Simulation summary

Q: What does HSE06+D3 give for GaCl₂I [C2/m, no. 12] (under an applied pressure of 1.5 GPa)?
A: The volume per atom is 31 Å³ per atom.

Q: What does r2SCAN give for PdGeTe [F4̄3m, no. 216]?
A: The volume per atom is 22 Å³ per atom.

Task: estimate the LDA result for In₄TeSe₂S [Cm, no. 8].
Answer: computed E_gap 0.3 eV

Q: What does PBEsol+D3 give for KICl [P1] (remark: doubtful: it includes the strain energy of another functional's geometry)?
A: The ΔH_mix relative to KCl₂ (C2/m) and KI₂ (C2/m) is -7.359 meV atom⁻¹.

Q: What does MACE-MPA-0 (machine-learned potential) give for PtNi3O6 [R3] (+1% biaxial strain in the (0001) plane)?
A: The strain energy per atom is 1.477 meV atom⁻¹ and the ⟨σ_∥⟩ (tension positive) is 2.290 GPa.

Task: estimate the r2SCAN-L result for Al3NPAs [Imm2] (at 10 GPa).
Answer: computed minimum direct band gap 0.891 eV

Task: estimate the rVV10 result for HfZrS₂Te₂ [Cm, no. 8] (ε_biax = -1% in the (100) plane) (remark: without LO-TO splitting).
Answer: highest-frequency Γ mode without LO–TO splitting 298 cm⁻¹

Task: estimate the PET-MAD-S 1.6+D3(BJ) (machine-learned potential) result for Ba₂HFCl₂ [P4̄m2, no. 115].
Answer: volume per atom 23 Å³ per atom